DFT results

crystal & space group & case & theory & result & lab value \\
\hline
Ti2Pd3Te8Se2 & P3m1 & Zr replacing Ti (ZrTi) (next to 3 Se and 3 Te), 1-in-6 replacement & r2SCAN+D3(BJ) & substitution energy -0.90 eV & - \\
RaBiSbO6 & C2 & - & PET-MAD-S 1.6 (machine-learned potential) & energy of mixing from RaBi2O6 and RaSb2O6 in the P-31m structure -10.20 meV/atom & - \\
Ag2SiAs2(110) slab & I-42d & film thickness 12.0 Å & r2SCAN+D3(BJ)-ATM & calculated smallest direct gap 1.222 eV & - \\
chalcopyrite copper gallium telluride & - & - & HISS & calculated widest gap near the Fermi level 1.823 eV; calculated gap between filled and empty levels 1.823 eV & band gap = 1.24 eV (300 K, p-type) \\
Ta5Cr(100) slab & Cmmm & film thickness 9.2 Å & DFT-r2SCAN & work function 4.78 eV & - \\
TiSn3SSe7 & Cm & - & rVV10 & lattice constant a 13.45 Å; lattice constant b 7.706 Å; lattice constant c 13.66 Å & - \\
BaPdSb2 & Cmcm & - & DFT-r2SCAN & formation energy -0.91 eV per atom & - \\
Pd7Al3(110) slab & C2/m & film thickness 11.6 Å & DFT-r2SCAN & mean distance to the nearest neighbour 2.508 Å; distance between the film's outermost nuclei 10.55 Å; shortest distance between two atoms 2.441 Å & - \\
Rh3Ga2Al2 & R-3m & - & DFT-PBEsol & volume 14.6 Å³ per atom & - \\
Li2UBr6(110) slab & C2/m & film thickness 11.3 Å & N12 & magnetic moment 0.22 μB per atom & - \\
zirconium tetrafluoride(001) slab & P21/c & film thickness 7.7 Å & sX-LDA & calculated band gap 7.28 eV & - \\
Mg4STe3 & Pmm2 & Cl replacing S (ClS), 1-in-4 replacement & DFT-r2SCAN & lattice constant a 4.512 Å; lattice constant b 8.921 Å; lattice constant c 6.186 Å; mean distance from the doped site to its 4 nearest neighbours 2.786 Å; change in volume per atom 1.686 % & - \\
tolovkite (IrSbS) & P213 & Br substituting for S, 1 in 8 & DSH & calculated gap between filled and empty levels 0.000 eV & - \\
MnFeGe & P-62m & neutral Mn-site vacancy (VMn), 27-atom supercell, referenced to the pure elements & DFT-PBEsol & formation energy 1.33 eV & - \\
Mg2InSbN4 & Pmn21 & Na replacing Mg (NaMg), 1-in-16 replacement & r2SCAN+rVV10 & net spin moment of the cell 1 μB; largest spin moment on one atom 0.578 μB & - \\
Ti5V7(10-10) slab & P-3m1 & film thickness 8.6 Å & DFT-r2SCAN & density of states within about 0.2 eV of the Fermi level 1.445 states/eV per atom & - \\